Computed values

SnIrTe4 (C2/m, no. 12) by r²SCAN+rVV10 -> elastic constant (C11) 78.9 GPa, elastic constant (C12) 21.7 GPa, elastic constant (C13) 41.8 GPa, elastic constant (C22) 120 GPa, elastic constant (C23) 46.6 GPa, elastic constant (C33) 80.1 GPa
AgCu2GaTe4 (I-42m, no. 121) by r²SCAN+rVV10 -> elastic constant (C11) 64.0 GPa, elastic constant (C12) 57.5 GPa, elastic constant (C13) 52.0 GPa, elastic constant (C33) 65.7 GPa, elastic constant (C44) 12.9 GPa, elastic constant (C66) 22.0 GPa
La4AsP2N (Cmcm, no. 63) by r²SCAN+rVV10 -> elastic constant (C44) 18.7 GPa, elastic constant (C55) 38.6 GPa, elastic constant (C66) 44.8 GPa
C14H12ClNO (Pc, no. 7) by r²SCAN+rVV10 -> elastic constant (C11) 43.0 GPa, elastic constant (C12) 3.3 GPa, elastic constant (C13) 7.0 GPa, elastic constant (C22) 17.6 GPa, elastic constant (C23) 9.2 GPa, elastic constant (C33) 18.3 GPa
HgC12N6H8Cl2 (P-1, no. 2) by r²SCAN+rVV10 -> elastic constant (C45) -1.7 GPa, elastic constant (C46) 1.3 GPa, elastic constant (C56) -1.4 GPa
K3La(AsO4)2 (P21, no. 4) by r²SCAN -> elastic constant (C46) -0.3 GPa
Ag2Al2SnS6 (C2/m, no. 12) by r²SCAN -> elastic constant (C46) 3.5 GPa
SrRh6SiSb3 (P-6m2) by r²SCAN -> elastic constant (C11) 256 GPa, elastic constant (C12) 115 GPa, elastic constant (C13) 125 GPa, elastic constant (C33) 238 GPa, elastic constant (C44) 85.5 GPa